DFT results

Within PET-OMat-S (machine-learned potential), Sn2Sb2Se5 (Cm) is found to have a cell volume per atom of 29.4 Å3/atom.
Na5Li (P-3m1) was studied in PBEsol, where its cell volume per atom equals 33.5 Å3/atom.
Within PET-OMat-S+D3(BJ) (machine-learned potential), GeSSe (P3m1, no. 156) is found to have a formation energy per atom of -0.24 eV atom⁻¹.
Within PBEsol, the (100) surface of Cd5S2Se2Te (I-4m2, no. 119) (4.3 Å film) is found to have a valence band maximum below the vacuum level of 5.35 eV.
ordered HgSe0.4Te0.6 (R3m, no. 160) was studied in PET-OMAD-S (machine-learned potential) (remark: without LO-TO splitting), where its highest-frequency Γ mode without LO–TO splitting equals 164 cm⁻¹.
The neutral point defect V_Mo in MoO3-II (32-atom cell, O-rich) was studied in LDA (remark: doubtful: it includes the strain energy of another functional's geometry), where its formation energy E_f equals 2.01 eV.
Within PBE, the (100) surface of Ga2AlSb3 (Imm2, no. 44) (6.6 Å film) is found to have an electron affinity χ of 4.57 eV.
Within PBE, the neutral point defect V_O (site 1 of 5) in a sheet of Nb2O5 (28-atom cell) is found to have a valence band maximum below the vacuum level of 6.48 eV.
Cd3SSe2 (Cmc21) was studied in PBEsol+D3, where its effective mass of electrons equals 0.07 m_e.
Within r2SCAN, the (11-20) surface of ordered Sc0.75Al0.25N (R-3m, no. 166) (6.2 Å film) is found to have a surface energy γ of 2.62 J/m2.
The neutral point defect V_Y in Y2O3 (R-3c, no. 167) (30-atom cell, O-rich) was studied in LDA (remark: doubtful: it includes the strain energy of another functional's geometry), where its formation energy E_f equals 4.04 eV.
Within PBEsol, a neutral Al vacancy (site 3 of 3) in Ga4Al3Sb7 (Cm) (42-atom cell, from the pure elements) (remark: doubtful) is found to have a formation energy E_f of 2.16 eV.
The neutral point defect Ga_In in InGa2As3 (Cm, no. 8) (30-atom cell, from the pure elements) was studied in PET-OMat-S (machine-learned potential), where its formation energy E_f equals -0.17 eV.
The (001) surface of cubic Na3SbSe4 (14.8 Å film) was studied in PBEsol, where its electron affinity χ equals 4.54 eV.
Within PBE, the neutral point defect V_N in Ge3N4 (I-43d, no. 220) (28-atom cell) (remark: doubtful) is found to have a total spin moment per cell of 0.926 μB.
Within PBE, the point defect C_N (site 5 of 8) in GeSi2N4 (Pm, no. 6) (1 in 16) is found to have a substitutional energy of 2.90 eV.
The (110) surface of CsI (Fm-3m, no. 225) (11.1 Å film) was studied in PBE, where its electron affinity χ equals 1.69 eV. Experiment gives CsI (Pm-3m) an electron affinity of 0.1 eV.
The (11-20) surface of PtCoSi4 (R-3m) (3.9 Å film) was studied in PBEsol, where its average nearest-neighbour interatomic distance equals 2.281 Å, its film thickness (nucleus to nucleus) equals 1.981 Å and its smallest interatomic separation equals 2.237 Å.
The neutral point defect V_Ga in ordered Ga0.25Al0.75N (P-43m, no. 215) (32-atom cell, from the pure elements) was studied in PBEsol, where its formation energy E_f equals 7.65 eV.
Within PBE, a neutral Te-on-Mo antisite in ZrMoTe8 (P422) (40-atom cell, from the pure elements) is found to have a formation energy E_f of 2.21 eV.
Within rVV10, the neutral point defect V_W (site 1 of 2) in WMoSe2Te2 (P3m1, no. 156) (36-atom cell, from the pure elements) is found to have a formation energy E_f of 2.65 eV.
SrCl2 (Pnnm, no. 58) was studied in PBE (remark: doubtful: it includes the strain energy of another functional's geometry), where its formation energy per atom equals -2.51 eV atom⁻¹. Measurements on SrCl2 (Fm-3m) find a formation enthalpy of -828.4 kJ/mol (298 K).
Within PBE, CdZnSn2O6 (R3, no. 146) is found to have an effective mass of electrons of 0.16 m_e.
Within PBE, the (11-20) surface of Ge3C (P3m1, no. 156) (3.6 Å film) is found to have a near-Fermi-level density of states (DOS, window half-width ≈ 0.2 eV) of 0.167 states/eV per atom.